## Cu$_2$MgPd$_9$ [P4/mmm]
r²SCAN+SOC results
electronic DOS in a window of about ±0.4 eV centered on the Fermi energy: 0.848 states/eV per atom

## Rh$_2$Zr, (100)-oriented slab, about 11 Å thick
r²SCAN results
work function Φ: 3.86 eV

## Ca$_2$MnP$_3$Pd$_7$ [I$\bar{4}$m2], neutral interstitial phosphorus (P$_{\mathrm{i}}$), 26-atom cell, from the pure elements
MACE-MPA-0 (machine-learned potential) results
ΔE$_f$: 0.28 eV

## IN$_3$Rb$_2$(100) slab [P4/mbm], 15.5 Å film
r²SCAN+D3(BJ) results
CBM depth below vacuum: 0.99 eV

## bcc Ta
HSE06 results
theoretical E$_{gap}$: 0.00 eV
experimental value: band gap 0 eV (a metal, no gap)

## MoNb$_3$ [Fm$\bar{3}$m], neutral niobium vacancy (V$_{\mathrm{Nb}}$) (next to 8 Nb), 32-atom cell
PBEsol results
electronic DOS in a window of about ±0.4 eV centered on the Fermi energy: 1.050 states/eV per atom

## Ir$_2$La$_2$P$_3$Pt$_2$ [I$\bar{4}$m2], neutral platinum vacancy (V$_{\mathrm{Pt}}$), 36-atom cell, from the pure elements
r²SCAN results
ΔE$_f$: 1.73 eV

## Fe12B5Si [Immm], neutral Si-on-Fe antisite (14-fold site), 36-atom cell
LDA results
remark: doubtful: the cells may differ in a second way, such as a distortion that only some of them made, so their differences needn't come from the stated change
electronic DOS in a window of about ±0.4 eV centered on the Fermi energy: 0.986 states/eV per atom
spin polarization ratio near the Fermi energy: -26.33 %
net spin magnetic moment per cell: 37.05 μB
largest local spin magnetic moment μ$_{spin}$: 2.108 μB